MnCo2Se6 in C2/m by HISS => calculated bandgap 0.00 eV
Y2IrNi in Amm2, #38, (010) surface plane, 11.6-Å-thick slab by r2SCAN+rVV10 => work function φ 3.50 eV
Ge7Si3 in I-4m2, #119 by LDA => calculated largest eigenvalue gap in the neighborhood of the Fermi level 0.407 eV, calculated E_gap (HOMO-LUMO) 0.407 eV
AgCu4Sn in F-43m, neutral Ag-on-Cu antisite, 24-atom cell by LDA => DOS near EF (about ±0.4 eV) 0.365 states/eV per atom
RbErO2 in R-3m, #166, (11-20) surface plane, 5.2-Å-thick slab by r²SCAN => surface energy σ 1.35 J/m²
Sr2AsI in R-3m, #166, (11-20) surface plane, 9.1-Å-thick slab by HSE06 => surface energy σ 0.62 J/m²
Au7Ag3 in C2/m, Cd substituting for Ag (next to 2 Ag and 10 Au), 16.7% Cd by r²SCAN (remark: doubtful: the k-mesh, or the interpolation on it, may be too coarse) => DOS near EF (about ±0.4 eV) 0.249 states/eV per atom
Ti4Nb4Zn in I4/mmm, #139, (100) surface plane, 9.4-Å-thick slab by LDA (remark: doubtful: it includes the strain energy of another functional's geometry) => surface energy σ 2.58 J/m²